Simulation summary

trigonal AcScTeO6 [P312] / PBEsol+D3(BJ) / static dielectric constant ε0: 14.1